Ti$_{2}$CSb (space group P6$_{3}$/mmc), (10$\bar{1}$0)-oriented surface, 11.1-Å-thick slab / hybrid DFT (HSE06) / electron work function 3.38 eV
Ir$_{5}$Co$_{4}$ (space group I4/mmm), (100)-oriented surface, 7.8-Å-thick slab / optB88-vdW (remark: not the ground state) / electron work function 4.32 eV
Ti$_{4}$Ru$_{5}$Ge (space group P4/mmm), (101)-oriented surface, 9.0-Å-thick slab / hybrid DFT (HSE06) / electron work function 3.56 eV
Mn2Hg5, (100) film, about 10 Å thick, with Au for the outermost Hg / hybrid DFT (HSE06) / electron work function 4.40 eV
Pd$_{3}$Bi (space group Pmma), (100)-oriented surface, 11.7-Å-thick slab / HSE12 / electron work function 4.51 eV
SnSi$_{8}$C (space group R3m), (11$\bar{2}$0)-oriented surface, 7.5-Å-thick slab / DFT-PBEsol / electron work function 4.95 eV
LaPtGa$_{2}$, (001)-cut slab, approximately 9 Å thick, indexed in the unit cell of the ordered structure / DFT-PBEsol / electron work function 3.94 eV
Ca$_{2}$YAu$_{2}$AgIn$_{3}$ (space group Amm2), (010)-oriented surface, 20.3-Å-thick slab / DFT-PBEsol / electron work function 3.21 eV